DFT results

crystal, system, theory, remark, result
gaseous MoOFCl, name: chlorofluorooxomolybdenum, r2SCAN-D4//ωB97X-D3(BJ), not checked against measurements, vertical ionization energy 9.48 eV; adiabatic ionization energy 9.15 eV; vertical electron affinity 1.61 eV; adiabatic electron affinity 1.72 eV; E(neutral) − E(anion) at the anion's equilibrium geometry 1.78 eV
decomposition of surface-bound SiCl3 to surface-bound SiCl2 and chlorine adatom on Co(0001), -, RPBE//rev-vdW-DF2, not checked against measurements, energy of reaction with all species adsorbed separately -0.51 eV
a-SiO2 with 4.1 OH/nm², "reaction O-H* + O-SiPh(OMe)2* → (O)2SiPh(OMe)* + MeOH (later ligand exchange; following O-H* + SiPh(OMe)3 → O-SiPh(OMe)2* + MeOH; the grafted Si is bonded to one O of the surface), 1.45 nm² slab cell", transition-state theory on HSE06-D3(BJ)//r2SCAN+rVV10, r2SCAN+rVV10 missed its lab check on barriers; a lower path may exist; may be largely strain; one patch of a glass that a learned potential made, "log₁₀ of the first-order rate constant for barrier crossing at 100 °C, in s⁻¹ -13.3; log₁₀ of the first-order rate constant for barrier crossing at 200 °C, in s⁻¹ -7.9; log₁₀ of the first-order rate constant for barrier crossing at 300 °C, in s⁻¹ -4.4; log₁₀ of the first-order rate constant for barrier crossing at 400 °C, in s⁻¹ -2.0"
"surface reaction Ti(NH2)Br_ads → Ti(NH2)_ads + Br_ads on TiN(100), N/Ti termination", -, harmonic transition-state theory on rev-vdW-DF2, this method missed its lab check on barriers, "decadic logarithm of the forward rate coefficient in s⁻¹ at 200 °C -3.0; decadic logarithm of the forward rate coefficient in s⁻¹ at 300 °C 0.0; decadic logarithm of the forward rate coefficient in s⁻¹ at 400 °C 2.0; log10 kb (s⁻¹ per site, unit coverages) at 300 °C 13.1"
Si, "gold on a lattice site paired with an interstitial carbon atom, charge 0, spin 3/2, about Cs symmetry, nucleus: Si with 3 Si at 2.38 to 2.39 Å and 1 Au at 2.53 Å, 5.66 Å from the atom with the most spin", HSE06, "a state with opposed spins is lower; the ground state is unsure; rough, as it's sensitive to the k-mesh; the isotropic part lacks core polarization", eigenvalue of A(²⁹Si) closest to zero -12.2 MHz; ²⁹Si hyperfine parameter A2 (principal values ordered by magnitude) -12.7 MHz; largest-magnitude principal value of the ²⁹Si hyperfine tensor -20.4 MHz
bare molybdenum(110), "GaCl3 adsorbed on a full inhibitor layer of (dimethylamino)trimethylsilane (bound by SiMe3(NMe2) → SiC5H14N* + ½ H2; 2.0 per nm²), lateral cell area: 1.54 nm²", transition-state theory on r2SCAN+rVV10, not checked against measurements; with estimated vibrations, "Arrhenius activation energy Ea,des for desorption of the intact molecule, T = 250 °C 2.02 eV; log10 A (s⁻¹), molecular desorption, 250 °C 17.2; log10 k_des (k_des in s⁻¹) for desorption of the intact molecule at 150 °C -6.9; log10 k_des (k_des in s⁻¹) for desorption of the intact molecule at 250 °C -2.3; log10 k_des (k_des in s⁻¹) for desorption of the intact molecule at 350 °C 0.8"
amorphous In-Ga-Zn-O (In:Ga:Zn = 1:1:2), "O atom (bonded to 1 In, 1 Ga and 1 Zn at 1.83 to 2.14 Å), undefected host, quenched structure no. 5", LAK on r2SCAN geometries, such values missed their lab check; a learned potential made the glass, ¹⁷O quadrupole coupling C_Q (eQV_zz/h) 4.92 MHz
clean β-Ga2O3(010), "ligand transfer O* + COCl2 → O-COCl* + Cl*, which hands Cl to a top Ga atom (originally bonded to 3 O), lateral cell area of 1.37 nm²", transition-state theory on rev-vdW-DF2//r2SCAN+rVV10, "not checked against measurements; the surface is metastable, as it has a lower form", "log10 of the reaction rate per free site (s⁻¹) from the gas at 1 Torr and 350 °C 4.1; base-10 logarithm of the forward rate constant in s⁻¹ at 150 °C, with the adsorbed state as the initial state 9.5; base-10 logarithm of the forward rate constant in s⁻¹ at 250 °C, with the adsorbed state as the initial state 10.0; base-10 logarithm of the forward rate constant in s⁻¹ at 350 °C, with the adsorbed state as the initial state 10.3"
AlHF2 adspecies on the Al termination of RuAl(100), -, detailed balance with unit sticking on optB88-vdW//rev-vdW-DF2, the same calculation in rev-vdW-DF2 missed its lab check on binding energies, log₁₀ of the desorption rate coefficient in s⁻¹ at 200 °C -8.0; log₁₀ of the desorption rate coefficient in s⁻¹ at 300 °C -3.6; log₁₀ of the desorption rate coefficient in s⁻¹ at 400 °C -0.5
an adatom of Ti on free-standing monolayer phosphorene, -, dielectric-dependent range-separated hybrid r2SCAN, depends on the cell's size; the same atoms are lower as another defect; such values missed their lab check, (−/0) CTL above the VBM 2.33 eV; (−/0) CTL below the CBM -0.18 eV; vacuum-aligned ε(0/-1) -3.43 eV
amorphous-phase In2O3, "O atom (bonded to 4 In at 2.09 to 2.31 Å) (the lower in coupling of 2 such), undefected host, quenched structure no. 3", HSE06 on r2SCAN geometries, "such values missed their lab check; a learned potential made the glass; the sign means little, as η is near 1", ¹⁷O quadrupole coupling C_Q (eQV_zz/h) -4.00 MHz
water-solvated [Sb(C2H6O7P2)(OH)(H2O)] complex, "seesaw, singlet, ligand bound by 2 phosphoryl O, protonated at alcohol O and phosphoryl O ×2; ligand, in any protonation state: 1-hydroxyethane-1,1-diphosphonate", B3LYP-D4/C-PCM with no outer waters, -, r(O–H) for the most positive H 0.974 angstrom; vibrational zero-point energy 383.1 kJ/mol; antimony coordination number (CN) 4